Within HSE06 hybrid DFT, the vacancy–Nb complex (V_Sn–Nb_Sn) in cassiterite (tin(IV) oxide) (charge -2, spin 1/2, about C1 symmetry, nucleus: Sn with 6 O at 2.06 to 2.07 Å, 3.56 Å from the atom with the most spin) (remark: the isotropic part lacks core polarization) is found to have a tin-119 hyperfine tensor eigenvalue with the smallest absolute value of 21.0 MHz, an intermediate-magnitude principal value of the ¹¹⁹Sn hyperfine tensor of 23.0 MHz and a largest-magnitude ¹¹⁹Sn A-tensor principal component of 24.2 MHz.